DFT results

- Hf3CN (space group R3m, no. 160): SCAN density of states N(E) averaged over approximately E_F ± 0.2 eV 0.549 states/eV per atom
- Li2Ag2SeTe (space group P4mm, no. 99): DFT (PBEsol) (remark: without LO-TO splitting) highest optical phonon frequency at Γ 301 cm-1